- SiGeO4 [No. 65], (010) surface, 12.3 Å slab: PBEsol+D3(BJ) (remark: doubtful: it includes the strain energy of another functional's geometry) surface energy γ 1.6 J m-2
- Ni3Fe [No. 129], (100) surface, 3.7 Å slab: BLYP (remark: doubtful: it includes the strain energy of another functional's geometry) surface energy γ 2.0 J m-2
- TaCu2 [No. 191], (11-20) surface, 8.4 Å slab: DFT-r2SCAN surface energy γ 2.5 J m-2
- Ta5Rh [No. 65], (010) surface, 20.3 Å slab: r2SCAN+SOC (remark: doubtful: it includes the strain energy of another functional's geometry) surface energy γ 3.0 J m-2
- imiterite (Ag2HgS2), (100) surface, 11.6 Å slab: DFT-PBEsol surface energy γ 0.5 J m-2
- Bi [No. 194], (0001) surface, 10.4 Å slab: PBEsol+D3(BJ) (remark: doubtful: it includes the strain energy of another functional's geometry) surface energy γ 0.4 J m-2 [measured: Bi (phase not stated): mean surface energy 0.5 J/m² (513 K)]
- Pd13Sn2 [No. 2], (100) surface, 9.0 Å slab: DFT-HSE06 (remark: doubtful: it includes the strain energy of another functional's geometry) surface energy γ 1.4 J m-2
- Nb6Mo5Rh [Immm], (001) surface, 6.8 Å film: DFT-r2SCAN surface energy γ 3.0 J m-2
- Rb5H3Cl2 [No. 12], (010) surface, 8.7 Å slab: DFT-PBEsol (remark: doubtful: the cells may differ in a second way, such as a distortion that only some of them made, so their differences needn't come from the stated change) surface energy γ 0.2 J m-2
- CoCu3 [No. 12], (010) surface, 3.7 Å slab: MACE-MPA-0 (machine-learned potential) surface energy γ 1.7 J m-2
- VPd2Au2 [No. 139], (110) surface, 7.8 Å slab: DFT-r2SCAN surface energy γ 1.5 J m-2
- Hf2TaMoSi2 [No. 26], (010) surface, 16.5 Å slab: SevenNet-l3i5 (machine-learned potential) surface energy γ 2.2 J m-2
- CaYAuSn [F-43m], (110) surface, 7.8 Å film: DFT-HSE06 (remark: doubtful: it includes the strain energy of another functional's geometry) surface energy γ 0.7 J m-2
- In4GaAs4Sb [Imm2], (010) surface, 8.6 Å film: SevenNet-l3i5 (machine-learned potential) surface energy γ 0.4 J m-2
- Au6Sn3Bi [No. 36], (010) surface, 10.8 Å slab: HISS (remark: doubtful: it includes the strain energy of another functional's geometry) surface energy γ 0.5 J m-2
- Ba2ZnAl2 [Immm], (010) surface, 13.7 Å film: vdW-DF (remark: doubtful: it includes the strain energy of another functional's geometry) surface energy γ 0.8 J m-2